| Formula | Space group | Theory | Resistivity at 300 K [μΩ cm] |
|---|---|---|---|
| PtTe | Cmcm, no. 63 | PBEsol | 11.6 |